DFT results

LAK with a full core hole on r²SCAN geometries run on amorphous InGaZnO4 of low density (5.53 g/cm³), O atom (neighbours Ga at 1.82 Å (which has 4 O), Ga at 1.86 Å (5 O), Zn at 2.07 Å (5 O)), defect-free, quenched sample 2, 1 eV broadening, energy scale calibrated to ZnO's measured peak (remark: such values missed their lab check; a learned potential made the glass) finished: O K-edge absorption onset at a cross section of 0.25 Mb = 532.28 eV, O K-edge XAS intensity-weighted average energy (IWAE, 528–548 eV) = 538.81 eV, O K-edge XANES peak energy (peak 1 of 2) = 535.2 eV, O K-edge photoabsorption peak location (no. 2 of 2) = 542.6 eV